Calculated properties

Crystal & Method & Result \\
\hline
adsorbed SiHF$_{3}$ on the Si-terminated (011) surface of MnP-type RhSi (axis convention b < a < c) & rev-vdW-DF2 & F–Si bond distance in the adsorbate 1.59 angstrom; Si–H bond distance in the adsorbate 1.47 angstrom \\
SiCl$_{3}$F(ads) on TiSi$_{2}$(021) (C49 structure, Si termination, a < c < b) & rev-vdW-DF2 & F–Si bond distance in the adsorbate 1.59 angstrom; Si–Cl bond distance in the adsorbate 2.03 angstrom \\
SiClF3 adsorbed on Si-terminated Mo5Si3(110) & rev-vdW-DF2 & F–Si bond distance in the adsorbate 1.58 angstrom; Si–Cl bond distance in the adsorbate 2.01 angstrom \\
SiF4 adsorbed on Si-terminated NiSi2(111) & rev-vdW-DF2 & F–Si bond distance in the adsorbate 1.57 angstrom \\